With r2SCAN+rVV10, we obtain for C10H10Na2O8S2 (space group No. 14) a field gradient Vzz (Na) of 1.26 ×10²¹ V/m², a field gradient's asymmetry (Na) of 0.37, a quadrupole coupling size (Na) of 3.17 MHz, a highest NQR line (Na) of 1.62 MHz, a field gradient Vzz (S) of -1.09 ×10²¹ V/m² and a field gradient's asymmetry (S) of 0.77.